formula	case	functional	remark	trap depth E$_{c}$ − E$_{t}$ (-1/0) [eV]	trap depth E$_{c}$ − E$_{t}$ (-2/-1) [eV]	trap level E$_{t}$ − E$_{v}$ (-2/0) [eV]	trap level E$_{t}$ − E$_{v}$ (-1/0) [eV]	trap level E$_{t}$ − E$_{v}$ (-2/-1) [eV]
interstitial O in amorphous InGaZnO4 (cooled at 270 K/ps)	at a site where it rests at charge 0 as a peroxide ion, with O bonded to Zn at 2.02 Å, Ga at 2.06 Å, and O bonded to Ga at 1.98 Å, Zn at 2.03 Å	HSE06 (relaxed in HSE06)	a learned potential made the glass; not checked against measurements, and a related check on crystals missed; one site in one model; includes a lasting rearrangement of the glass	1.11	1.39	1.43	1.57	1.29